AgGaOS in P2_1/c by hybrid DFT (HSE06) => computed band gap E_g 1.92 eV
CsF5OTe in P1 by hybrid DFT (HSE06) => computed band gap E_g 5.04 eV
Ga3La3Mo2O12 in Ia-3d by hybrid DFT (HSE06) => computed band gap E_g 2.26 eV
pyrochlore Lu2O7Os2 by hybrid DFT (HSE06) => computed band gap E_g 1.33 eV
TlMg5RhSn11O30 in Cm by hybrid DFT (HSE06) => computed band gap E_g 1.87 eV
Al4La4Li10O20SiSr in Cm by PBE0 => computed band gap E_g 7.31 eV
copper(II) selenate (CuSeO4) in Pnma by r2SCAN+U+rVV10 => computed band gap E_g 2.29 eV
LiO2Ta in P6_3/mmc by hybrid DFT (HSE06) => computed band gap E_g 2.68 eV
Al6O11Sn in C2/m by hybrid DFT (HSE06) => computed band gap E_g 4.60 eV
MgZn4O5 in P42/m by hybrid DFT (HSE06) => computed band gap E_g 2.97 eV; vs measured: Zn0.8Mg0.2O (alloy, wurtzite, P63mc): optical gap = 3.75 eV (film, 300 K, nominal composition, Mg fraction 0.1725 by EDX, Tauc plot of absorption)
Cu26Na3 in Cmcm by r2SCAN+rVV10 => computed band gap E_g 0.00 eV
O32Sb2Sn23Sr7 in P1 by hybrid DFT (HSE06) => computed band gap E_g 0.63 eV
SrCu2GeSe4 in Ama2 by hybrid DFT (HSE06) => computed band gap E_g 1.71 eV
K15Ga7Al8O27(NH)(OH)F3 in P1 by hybrid DFT (HSE06) => computed band gap E_g 4.48 eV
Ge4KNi9 in I4/mcm by DFT (r2SCAN) => computed band gap E_g 0.00 eV
Ag24BeF48Sr7 in P1 by hybrid DFT (HSE06) => computed band gap E_g 0.38 eV
CuO32Sr16Zr7 in P2/m by r2SCAN0 => computed band gap E_g 1.82 eV
InMgO5P in Pnma by hybrid DFT (HSE06) => computed band gap E_g 5.26 eV
Mg2P6Se9Zn16 in F222 by r2SCAN+rVV10 => computed band gap E_g 1.37 eV
Cu4Ge4Nd3 in Immm by DFT (r2SCAN) (remark: 4f levels left out) => computed band gap E_g 0.00 eV
Be3O4Pb in Ama2 by DD-r2SCANH with spin-orbit coupling => computed band gap E_g 4.71 eV
BiInLa2O7 in P4_122 by hybrid DFT (HSE06) => computed band gap E_g 1.84 eV
ordered Hf0.5Zr0.5O2 in I-4m2 by hybrid DFT (HSE06) => computed band gap E_g 5.71 eV
Al6In4IrO18Tl in P312 by r2SCANh => computed band gap E_g 1.90 eV
H5Mo2N8O2Re3 in Cm by hybrid DFT (HSE06) => computed band gap E_g 0.84 eV
PReTa2 in I-42m by hybrid DFT (HSE06) => computed band gap E_g 0.00 eV
CuIn2SbF14 in P-1 by HSE06+D3 => computed band gap E_g 2.84 eV
Ag2Te3O8 in P21/c by hybrid DFT (HSE06) => computed band gap E_g 3.19 eV
HfMg16O32Si7 in P-43m by r2SCAN0 => computed band gap E_g 8.40 eV
FrLi3Al8Sb4Te8 in I-4m2 by hybrid DFT (HSE06) => computed band gap E_g 1.90 eV
lanthanum(III) oxide (La2O3) in R-3c by hybrid DFT (HSE06) => computed band gap E_g 5.16 eV; vs measured: La2O3 (P-3m1): band gap = 6.0 eV
ordered Cd0.375Zn0.625O in Pmc2_1 by hybrid DFT (HSE06) => computed band gap E_g 1.81 eV